Computed values

Within detailed balance with unit sticking on r2SCAN+rVV10//rev-vdW-DF2, Al(dmap)I2 adsorbed on Al-terminated θ-CuAl2(001) (dmap: 1-dimethylamino-2-propoxide) (remark: the same calculation in rev-vdW-DF2 missed its lab check on binding energies; some starts fell apart, so it may be short-lived) is found to have a log10 of the desorption rate constant in s⁻¹ (200 °C) of -4.1, a log10 of the desorption rate constant in s⁻¹ (300 °C) of -0.2 and a log10 of the desorption rate constant in s⁻¹ (400 °C) of 2.5. the reaction CH3NC(CH3)O* → CH3C(O)NCH2* + H* on Ru(0001) was studied in RPBE//rev-vdW-DF2, where its activation barrier from the adsorbed reactant equals 0.63 eV. Within ωB97M-V/SMD//B3LYP-D4, the aqueous cleavage of the Ge-Si bond of Ge(SiH3)(OH)2-SiH3 (a cluster model of SiGe) by HCl (3 further explicit waters, etchant at 1 mol/L, its parts already together, direct path with no adduct) (remark: this method missed its lab check; ωB97M-V's barriers for Ge and SiGe are far above those from measured etch rates) is found to have a Gibbs energy barrier at 25 °C (largest rise from the reactants or any minimum reached first, even off the path) of 151.8 kJ/mol and a log10 of the Eyring rate per bond in s⁻¹ (25 °C, 1 mol/L of preassociated etchant) of -13.8. Random substitution of nitrogen by oxygen in hafnium nitride (Fm-3m, #225) (N-site fraction 6%, overall site fraction 2.9/100) was studied in PBEsol, where its shortest distance from O to the nearest O equals 3.09 Å, its shortest distance from O to the nearest N equals 3.11 Å, its shortest distance from O to the nearest Hf equals 2.25 Å, its shortest distance from N to the nearest N equals 3.13 Å, its shortest distance from N to the nearest Hf equals 2.16 Å and its shortest distance from Hf to the nearest Hf equals 3.05 Å. Within ωB97M-V//PBE0-D3(BJ), the gas-phase reaction Si(OMe)4 + H2S → Si(OMe)3(SH) + MeOH (remark: not checked against measurements) is found to have a reaction enthalpy at 298 K of 57.6 kJ/mol, a Gibbs energy of reaction at 298 K and 1 bar of 50 kJ/mol, a Gibbs energy of reaction at 500 K and 1 bar of 44 kJ/mol and a Gibbs energy of reaction at 700 K and 1 bar of 37 kJ/mol. the gas-phase protolysis MoO2Cl2 + HCOOH → MoO2(HCOO)Cl + HCl was studied in r2SCAN-D4//ωB97X-D3(BJ) (remark: the same calculation in ωB97M-V missed its lab check on activation energies; the saddle lies below the separated products), where its activation enthalpy at 298 K (from separated reactants, singlet path) equals 16.2 kJ/mol. A surface Mo atom (bonded to 10 Mo, and to 2 F of the adsorbate; 0.1 Å above the adsorbate-free surface's top heavy atom) beside reacted hexafluorobutadiene (split into C4F4 (on Mo) and 2 × F (on Mo)) on bare (110)-oriented molybdenum surface (adsorbate coverage of 0.89 per nm²) was studied in r2SCAN on r2SCAN+rVV10 geometries (remark: other products may be lower), where its Bader charge of Mo (ground state) equals 0.37 e and its Bader charge of Mo (with the core hole, counting its charge) equals -0.04 e. Within r2SCAN+rVV10, the band of the antisymmetric Si-C stretch of CH3 bonded to Si (mixed with the rock of CH3 bonded to Si; one mode per cell) at the reacting site after the step SiMe3(NMe2) → SiMe3* + NMe2* on adsorbate-free α-Al₂O₃(0001) (cell area 1.4 nm²) (remark: not checked against measurements; the product may have lower forms) is found to have an infrared intensity (per cell, field normal to the surface) of 7.6 km/mol. Within r2SCAN+rVV10, lone tantalum adatom on suspended monolayer 1H-WS₂ with one W and three of its coordinating S atoms missing, cut from the upper surface (adatom arriving from the upper side, at its relaxed position) is found to have a Bader charge of Ta of 1.39 e, a Hirshfeld moment of Ta of 0.13 μB, a net spin moment of 1 μB, a shortest Ta-S distance of 2.42 Å and a shortest Ta-W distance of 2.69 Å. Within PBEsol, the band of the Hf-O stretch of O bonded to Ge and Hf (mixed with the Ge-O stretch of O bonded to Ge and Hf; one mode per cell) at the reacting site after the step O-H* + HfCl4 → O-HfCl3* + HCl on Ge(100)-(2×1) with 0.5 ML OH and 0.5 ML H (one of each on every dimer, OH all on one side of the row) (cell area 1.3 nm²) (remark: the product may have lower forms) is found to have a harmonic wavenumber of 776 cm-1. Within CCSD(T)//ωB97X-D3(BJ), the gas-phase ion-pair formation e⁻ + SbCl2(OMe) → SbCl2⁻ + OCH3⁺ (rearranged) + e⁻ (remark: not checked against measurements; a ground state's spin is unsure) is found to have a thermochemical threshold energy at 0 K of 8.48 eV. Within HSE06 on r2SCAN+rVV10 geometries, ZrO₂:Ba (Pca2₁, 3.12% cation-site substitution, 1.56% of O sites vacant for charge balance) (film orientation (111), biaxial strain +2%, one Zr₃₁BaO₆₃ SQS, switching path: uniform, polar ↔ spacer layer swap) (remark: not checked against measurements) is found to have a switching barrier of 36.2 meV per formula unit. a single lithium atom adsorbed on a suspended InSe monolayer was studied in rev-vdW-DF2 (remark: depends on the cell's size; such values missed their lab check), where its transition level above valence band (0/-1) equals 2.26 eV, its transition level below conduction band (0/-1) equals -0.80 eV and its transition level relative to the vacuum level (0/-1) equals -3.90 eV. rock-salt ZnO doped with 16.7 at.% Cd (cation basis) (fully relaxed Zn₄₀Cd₈O₄₈ supercell, one special quasi-random structure) was studied in PBEsol (remark: the same calculation in r2SCAN+rVV10 missed its lab check), where its energy relative to the wurtzite phase equals 202.0 meV per formula unit. Within scalar-relativistic CCSD(T), an isolated neutral K–Co atom pair (lowest state found, referenced to the free atoms) (remark: not checked against measurements) is found to have an interaction energy (0.2 Å apart) of 9684.5 eV, an interaction energy (0.25 Å apart) of 6026.7 eV, an interaction energy (0.3 Å apart) of 3888.9 eV, an interaction energy (0.35 Å apart) of 2602.3 eV, an interaction energy (0.4 Å apart) of 1814.6 eV and an interaction energy (0.45 Å apart) of 1316.3 eV. Within optB88-vdW//rev-vdW-DF2, Ni(CH₂CCH₂)* → Ni* + CH₂CCH₂* on the Si-terminated (111) surface of NiSi₂ (remark: the same calculation in rev-vdW-DF2 missed its lab check; the saddle has no imaginary mode on a rigid slab) is found to have an activation barrier from the adsorbed reactant of 0.21 eV.